Simulation summary

The reaction Mo(NMe2)4 → Mo(NMe2)3* + NMe2* (Mo(NMe2)4 = tetrakis(dimethylamido)molybdenum) at a full inhibitor layer of aniline (bound by aniline → C6H6N* + ½ H2; 2.7 per nm²), less one molecule per cell, on bare tungsten(110) (1.48 nm² supercell) was studied in optB88-vdW//r2SCAN+rVV10 (remark: not checked against measurements), where its adsorbed-product state energy with respect to the isolated reactants equals -0.36 eV.

The reaction C4H9S* + H* → BuSH at a full inhibitor layer of butanethiol (bound by BuSH + OH* → C4H9S* + H2O; 3.8 per nm²) on (-111) facet of monoclinic HfO2 bearing 2.3 terminal and 2.3 bridging hydroxyl (OH) groups per square nanometer (1.31 nm² supercell) was studied in r2SCAN+rVV10 (remark: this method missed its lab check on layers' densities and losses; the saddle may be that of another motion), where its activation energy equals 0.88 eV.

Within r2SCAN+rVV10, the reaction HfCl4 → HfCl3* + Cl* at a full inhibitor layer of 1,3-diisopropylimidazol-2-ylidene (bound by IiPr → C9H15N2* + ½ H2; 1.9 per nm²) on bare ruthenium(0001) (1.57 nm² supercell) (remark: not checked against measurements; an unconfirmed saddle; the inhibitors move aside, over an unknown barrier) is found to have a transition-state energy relative to the separated reactants of 0.66 eV, an activation barrier from the adsorbed state of 1.16 eV and an E_TS(inhibited) − E_TS(uninhibited), each at its best site of 3.48 eV.

The reaction Ru(cymene)(chd) → C16H21Ru* + H* (by C-H scission; Ru(cymene)(chd) = (1,3-cyclohexadiene)(p-cymene)ruthenium) on TiN(111), with a full layer of O in the places of the next N, and H on one O in three (0.93 nm² cell, gas at 10 Pa) was studied in transition-state theory on rev-vdW-DF2//r2SCAN+rVV10 (remark: this method missed its lab check on sticking probabilities; crowded by its periodic images; with estimated vibrations), where its lg(k/s⁻¹) for the reaction starting from the adsorbed state, 250 °C equals -14.2.

The reaction O-[C10H23Si]* + MoO2Cl2 → O-MoOCl2(O[C10H23Si])* at a full inhibitor layer of (dimethylamino)dimethyl(octyl)silane (bound by SiMe2(nOct)(NMe2) + H* → SiC10H23* + C2H7N; 2.8 per nm²) on amorphous SiO2 with 4.1×10¹⁴ OH/cm² (1.45 nm² supercell) was studied in r2SCAN+rVV10 (remark: an unconfirmed saddle; one patch of a glass that a learned potential made; the slab has a lower form), where its q_B(reacting Si, TS) from Bader charge analysis equals 2.98 e and its q_B(reacting Mo, TS) from Bader charge analysis equals 2.56 e.

The reaction HfCl4 → HfCl3* + Cl* at a full inhibitor layer of thiophene (bound by thiophene → C4H3S* + ½ H2; 4.7 per nm²), less one molecule per cell, on bare copper(111) (1.48 nm² supercell) was studied in r2SCAN+rVV10 (remark: an unconfirmed saddle; the inhibitors move aside, over an unknown barrier), where its interatomic distance between the reacting hafnium and chlorine atoms at the transition state equals 3.21 Å and its interatomic distance between the reacting chlorine and copper atoms at the transition state equals 2.39 Å.